Crystal & System & Theory & Calculated E$_{gap}$ [eV] & lab value \\
\hline
CrB-type NbB & under +3% shear between [001] and [010] & HSE06 & 0.0 & unstrained NbB (B_f, Cmcm): band gap = 0 eV (a metal, no gap) \\
hexagonal GaInO$_3$ & uniaxial [11$\bar{2}$0] strain of -2.25% & HSE06 & 3.3 & unstrained GaInO3 (β-Ga2O3 type, C2/m): band gap = 3.3 eV (approximate) \\